DFT results

Compound	Case	Method	Remark	Barrier height from the adsorbed reactant to the transition state [eV]
reaction (Cp)* → cyclo[CCHCHCHCH]* + H* on Si-terminated ZrSi2(021) (axes c < a < b)	-	optB88-vdW//rev-vdW-DF2	the same calculation in rev-vdW-DF2 missed its lab check	1.09
dissociation step *CHCCH → *CHC + *CH on the (110) facet of Mo	-	rev-vdW-DF2	this method missed its lab check	0.51
breakup of surface-bound SiH3Br into surface-bound SiH2Br and H fragments on (021)-oriented, Si-terminated C49 TiSi2 (crystal axes chosen so that a < c < b)	-	RPBE//rev-vdW-DF2	the saddle has no imaginary mode on a rigid slab; the reactant is unbound in this method, so this means little	0.10
*CH3C(CH)NH → *CH3C(CH)N + *H on the Al/Ni-terminated NiAl(110) facet	-	RPBE//rev-vdW-DF2	-	1.64
elementary step CH3C* → CH2C* + H* on the Ru/Si-terminated (110) surface of RuSi in the CsCl structure type	-	rev-vdW-DF2	this method missed its lab check	0.46
BOC(CH3)(CHC(CH3)(O))* → acac* + B* on the Ir(111) surface	acac: acetylacetonate	r²SCAN+rVV10//rev-vdW-DF2	the same calculation in rev-vdW-DF2 missed its lab check	1.75
scission of surface-bound CHCHCC into surface-bound CHCHC and a carbon adatom on the Al termination of Al3Ti(110)	-	RPBE//rev-vdW-DF2	-	1.63
dissociation step *SiF(CH3)2 → *SiFCH3 + *CH3 on the (110) facet of W	-	r²SCAN+rVV10//rev-vdW-DF2	the same calculation in rev-vdW-DF2 missed its lab check	0.51